DFT results

Calculations on neutral Va_O in W2Ba3O9 in #166 (site 9e at 0.5 0 0, O-rich) with DFT (r2SCAN) yield a defect formation energy without geometry optimisation of 6.07 eV and a change in net magnetic moment of 0.0 Bohr magnetons. Calculations on a neutral O vacancy in C20H20F6O4PS12 in P-1 (site 2i at 0.24 0.56 0.17, O-rich) with r²SCAN+rVV10 yield a defect formation energy without geometry optimisation of 4.16 eV. With DFT (r2SCAN), we obtain for neutral Va_Ir in Ir3Nb in #221 (Ir-rich) a defect formation energy without geometry optimisation of 3.28 eV and a change in net magnetic moment of 0.0 Bohr magnetons. With DFT (r2SCAN), we obtain for a neutral Ge vacancy in WGe2 in Pnma (site 4c at 0.13 0.25 0.46, Ge-rich) a defect formation energy without geometry optimisation of 2.88 eV. Calculations on neutral Va_Ge in D019 Fe3Ge (Ge-rich) with DFT (r2SCAN) yield a defect formation energy without geometry optimisation of 2.20 eV and a change in net magnetic moment of 0.7 Bohr magnetons. With DFT (r2SCAN), we obtain for neutral Va_Ba in PbCl2-type barium difluoride (Ba-rich) a defect formation energy without geometry optimisation of 15.09 eV and a change in net magnetic moment of 2 Bohr magnetons. Calculations on neutral Va_Al in AlY3N in #221 (Al-rich) with DFT (r2SCAN) yield a defect formation energy without geometry optimisation of 4.09 eV. Calculations on neutral Va_Pd in Ta4PdCo2Se12 in #12 (Pd-rich) with r²SCAN+rVV10 yield a defect formation energy without geometry optimisation of 2.74 eV and a change in net magnetic moment of 0.0 Bohr magnetons. With r²SCAN+rVV10, we obtain for neutral Va_Se in Tm3PmNd4Se8 in #166 (site 18h at 0.16 0.84 0.09, Se-rich) a defect formation energy without geometry optimisation of 4.48 eV. With DFT (r2SCAN), we obtain for neutral Va_Na in Ruddlesden–Popper TiPrNaO4 (Na-rich) a defect formation energy without geometry optimisation of 4.84 eV. Calculations on a neutral S vacancy in Pd16S7 in I-43m (site 6b at 0 0.5 0.5, S-rich) with DFT (r2SCAN) yield a defect formation energy without geometry optimisation of 2.91 eV and a change in net magnetic moment of 0.0 Bohr magnetons. With r²SCAN+rVV10, we obtain for neutral Va_Co in C6H8CoO4 in #15 (Co-rich) a defect formation energy without geometry optimisation of 2.96 eV and a change in net magnetic moment of -1 Bohr magnetons. Calculations on neutral Va_Se in Al5P3Se3 in #25 (site 1b at 0 0.5 0.25, Se-rich) with DFT (r2SCAN) yield a defect formation energy without geometry optimisation of 3.45 eV and a change in net magnetic moment of 0.0 Bohr magnetons. Calculations on a neutral S vacancy in tolovkite (IrSbS) in P213 (S-rich) with DFT (r2SCAN) yield a defect formation energy without geometry optimisation of 4.08 eV and a change in net magnetic moment of 0.0 Bohr magnetons. Calculations on neutral Va_Sb in Ir3Mg2Sb in #164 (Sb-rich) with DFT (r2SCAN) (remark: ends as Ir on Sb's site beside a vacancy of Ir) yield a defect formation energy without geometry optimisation of 2.50 eV and a change in net magnetic moment of 0.0 Bohr magnetons. With DFT (r2SCAN), we obtain for neutral Va_Pb in PbMgPrLa in #216 (Pb-rich) a defect formation energy without geometry optimisation of 2.75 eV.